Relaxed structures from a DFT study of gaseous Cu(Me-amd)2; name: bis(N,N'-dimethylacetamidinato)copper

They can include metastable forms and fragments. An ion may have rearranged or come apart. Learned potentials proposed many of the starting structures.

The neutral form of Cu(Me-amd)2 (8 C, 1 Cu, 18 H and 4 N atoms, doublet), relaxed in ωB97X-D3(BJ):
31
pbc="F F F"
Cu -0.001 0 0
C 0.309 2.114 2.499
N 0.092 0.877 1.796
C -0.165 -0.273 2.402
C -0.258 -0.412 3.898
N -0.32 -1.255 1.528
C -0.611 -2.623 1.873
H 1.185 2.076 3.175
H -0.564 2.424 3.106
H 0.497 2.915 1.769
H -1.051 0.246 4.286
H 0.687 -0.093 4.364
H -0.473 -1.443 4.206
H -1.574 -2.739 2.406
H 0.177 -3.088 2.494
H -0.683 -3.214 0.948
C 0.609 2.623 -1.873
N 0.318 1.255 -1.528
C 0.162 0.274 -2.402
C 0.259 0.412 -3.898
N -0.095 -0.876 -1.796
C -0.307 -2.115 -2.499
H 0.685 3.213 -0.948
H -0.181 3.09 -2.491
H 1.57 2.738 -2.41
H 0.47 1.444 -4.206
H 1.057 -0.242 -4.283
H -0.683 0.087 -4.367
H -1.178 -2.077 -3.183
H -0.502 -2.914 -1.77
H 0.571 -2.426 -3.098

The cation of Cu(Me-amd)2 (8 C, 1 Cu, 18 H and 4 N atoms, charge +1, triplet), relaxed in ωB97X-D3(BJ):
31
pbc="F F F"
Cu -0.203 0.025 0.089
C 0.283 2.108 2.459
N -0.286 0.943 1.814
C -0.405 -0.232 2.432
C -0.204 -0.429 3.904
N -0.682 -1.187 1.55
C -0.636 -2.603 1.857
H 1.341 1.97 2.744
H -0.283 2.375 3.368
H 0.22 2.968 1.777
H -0.76 0.335 4.467
H 0.863 -0.31 4.151
H -0.531 -1.422 4.233
H -1.383 -2.868 2.624
H 0.356 -2.938 2.207
H -0.89 -3.174 0.953
C 0.6 2.613 -1.847
N 0.271 1.248 -1.516
C 0.175 0.277 -2.426
C 0.374 0.397 -3.903
N -0.136 -0.855 -1.786
C -0.313 -2.104 -2.481
H 0.648 3.205 -0.925
H -0.169 3.043 -2.511
H 1.571 2.667 -2.367
H 0.559 1.433 -4.212
H 1.23 -0.22 -4.217
H -0.515 0.024 -4.435
H -1.173 -2.035 -3.17
H -0.5 -2.904 -1.755
H 0.579 -2.351 -3.082

The anion of Cu(Me-amd)2 (8 C, 1 Cu, 18 H and 4 N atoms, charge -1, singlet), relaxed in ωB97X-D3(BJ):
31
pbc="F F F"
Cu 0.233 -0.27 0.096
C 2.674 0.622 -1.043
N 2.072 -0.486 -0.317
C 2.862 -1.544 -0.018
C 4.319 -1.52 -0.459
N 2.513 -2.622 0.626
C 1.148 -2.717 1.078
H 3.057 0.336 -2.044
H 3.513 1.101 -0.499
H 1.919 1.405 -1.208
H 4.792 -2.455 -0.134
H 4.41 -1.431 -1.554
H 4.862 -0.668 -0.017
H 1 -3.674 1.607
H 0.41 -2.683 0.247
H 0.864 -1.904 1.781
C -4.237 2.478 -0.118
N -3.566 1.288 0.352
C -2.301 1.139 0.055
C -1.536 2.172 -0.756
N -1.593 0.063 0.447
C -2.348 -0.906 1.22
H -4.256 2.577 -1.226
H -5.29 2.457 0.212
H -3.803 3.425 0.273
H -1.548 3.151 -0.249
H -2.001 2.312 -1.746
H -0.492 1.863 -0.9
H -2.765 -0.462 2.144
H -1.694 -1.749 1.494
H -3.216 -1.297 0.654
